| formula | symmetry | case | functional | remark | result |
|---|---|---|---|---|---|
| monoclinic AgGeSiP3 | Cm, No. 8 | - | PBEsol | - | Debye temperature from elastic constants 360.6 K |
| CsCdP | P63/mmc | - | r²SCAN50 | - | calculated direct gap Eg,dir 3.151 eV |
| trigonal TiSn2O6 | P-31m, No. 162 | - | HSE06 | - | average volume per atom 11.2 Å3/atom |
| tetragonal Cs2SCl4Br2 | I4/mmm, No. 139 | - | PBEsol | - | total (electronic + ionic) dielectric constant 8.0 |
| NbRuCu | P63/mmc | - | r2SCAN | - | density of states within about 0.2 eV of the Fermi energy 0.665 states/eV per atom; free-carrier plasma energy averaged over all directions 3.582 eV; in-plane Drude plasma frequency 3.470 eV; c-axis Drude plasma frequency 3.795 eV; directionally averaged resistivity–mean free path product 13.81 10⁻¹⁶ Ω m²; in-plane ρλ product 15.40 10⁻¹⁶ Ω m² |
| monoclinic HfZr2N4 | Cm, No. 8 | - | LDA | - | me* 0.68 m₀ |
| cubic K3NbS4 | I-43m, No. 217 | - | PBEsol | - | enthalpy of formation -1.21 eV/atom |
| triclinic NiO2F2 | P-1, No. 2 | -2.4% [010] uniaxial strain | vdW-DF | - | strain energy Es 1.456 meV atom⁻¹; uniaxial stress (tension positive) -1.638 GPa |
| rhombohedral AlBP2 | R3m, No. 160 | +1% [0001] uniaxial strain | PBEsol | - | average volume per atom 15.9 Å3/atom |
| Heusler Fe2GaV | - | -0.75% (001) biaxial strain | WC | - | density of states within about 0.2 eV of the Fermi energy 0.145 states/eV per atom |
| tetragonal Mn3AuN | P-4m2, No. 115 | - | r2SCAN | - | average volume per atom 13.1 Å3/atom |
| orthorhombic In6PSb5 | Pmm2, No. 25 | - | r²SCAN+D4+SOC | doubtful: it includes the strain energy of another functional's geometry | enthalpy of formation -0.22 eV/atom |